First-principles data

Q: What does PBEsol (partly with r2SCAN force constants) + T-matrix and Boltzmann transport give for N on O's site in wurtzite ZnO (P63mc) (charge +1, 2 unpaired electrons, no free-carrier scattering, 1e20 defects/cm³) (remark: the same calculation in r2SCAN missed its lab check on dopants that give free carriers; the defect's scattering is probably a little low; leaves out scattering by the defect's spin or reorientation; from a small supercell, whose images affect the defect strongly; the longest shear waves are probably too slow; sensitive to a small gap between the defect's levels)?
A: The average phonon-defect scattering rate at 0.5 THz due to force-constant changes only is 0.11 ns⁻¹ and the average phonon-defect scattering rate at 1 THz due to force-constant changes only is 1.4 ns⁻¹.